Calculated properties

Q: What does r2SCAN + T-matrix and Boltzmann transport give for interstitial Al in 4H-SiC (P63mc) (4H polytype, charge +3, no free-carrier scattering, 1e20 defects/cm³, averaged over directions) (remark: this method missed its lab check on dopants that give free carriers; the defect's scattering is probably a little low)?
A: The drop in κ_lat at T = 300 K is 39 % and the defect contribution to the thermal resistivity at 300 K is 1.5 m K/kW.